| crystal | space group | functional | remark | energy of mixing from TaCo2 and TaNi2 in the Fd-3m structure [meV/atom] |
|---|---|---|---|---|
| Ta2CoNi3 | R-3m | mBEEF | doubtful: the cell and its end members may not have kept one structure | -5.043 |
| TaCoNi | Imma | SevenNet-l3i5 (machine-learned potential) | doubtful: the cell and its end members may not have kept one structure | -12.87 |